DFT results

| Formula | System | Theory | Remark | Thermochemical onset at 0 K [eV] |
|---|---|---|---|---|
| gas-phase dissociative ionization e⁻ + c-C4HF7 → c-C4F7 + H⁺ + 2 e⁻ | parent molecule: heptafluorocyclobutane | r²SCAN-D4//ωB97X-D3(BJ) | - | 17.56 |
| gas-phase dissociative ionization e⁻ + 1,3-C4F6 → CF2CFCFCF⁺ (rearranged) + F + 2 e⁻ | parent molecule: hexafluoro-1,3-butadiene | B2GP-PLYP-D3(BJ)//ωB97X-D3(BJ) | this method's mean absolute error is over its lab check's limit | 12.51 |
| gas-phase dissociative ionization e⁻ + NMe2Pr → (CH3)2NCHCH2CH3 + H⁺ + 2 e⁻ | parent molecule: N,N-dimethylpropylamine | B2GP-PLYP-D3(BJ)//ωB97X-D3(BJ) | this method's mean absolute error is over its lab check's limit | 17.38 |
| gas-phase dissociative ionization e⁻ + Hf(NH2)2(NMe2)2 → Hf(NH2)2(NMe2)⁺ + NMe2 + 2 e⁻ | - | r²SCAN-D4//ωB97X-D3(BJ) | not checked against measurements | 9.42 |